Computed values

tetragonal Sr2H2ClBr [P4mm, tetragonal], neutral V_H, 24-site supercell by PBE+D3 => net spin moment of the cell 0.999 μB, largest spin moment on one atom 0.054 μB
rhombohedral Al2PAs [R3m, rhombohedral], neutral Al_i, 28-site supercell by LDA (remark: doubtful) => net spin moment of the cell 0.000 μB, largest spin moment on one atom 0.000 μB